Calculated properties

Calculations on a Zn atom (bonded to 4 O; 3.37 Å from the defect) at an O vacancy (charge 0; the missing O was bonded to 1 In, 1 Ga and 1 Zn; nearest metals Ga at 1.5 Å, In at 1.9 Å, Zn at 3.0 Å, Zn at 3.4 Å and Zn at 3.7 Å) in low-density amorphous structure of InGaZnO4 at 5.24 grams per cubic centimetre with DFT (r2SCAN) (remark: not checked against measurements; a learned potential made the glass; with the core hole its sign may differ) yield an initial-state Zn 1s core-level binding energy shift relative to the Zn average in the defect-free film of 0.04 eV and an initial-state zinc 1s core-electron binding energy minus that of the same atom without the defect of 0.13 eV.